crystal & space group & case & functional & remark & smallest-magnitude principal value of the ¹⁷⁷Hf hyperfine tensor [MHz] & intermediate-magnitude principal value of the ¹⁷⁷Hf hyperfine tensor [MHz] & principal component of A(¹⁷⁷Hf) with the largest absolute value [MHz] \\
\hline
monoclinic HfO2 & P21/c & N on O's site next to Ta on Hf's site, charge -1, spin 1/2, on the O site with 4 Hf at a mean 2.20 Å, about C1 symmetry, nucleus: Hf with 7 O at 2.05 to 2.24 Å, 3.44 Å from the atom with the most spin & hybrid DFT (HSE06) & hardly checked against measurements for such a metal; the isotropic part lacks core polarization & 18.4 & 19.4 & 19.7 \\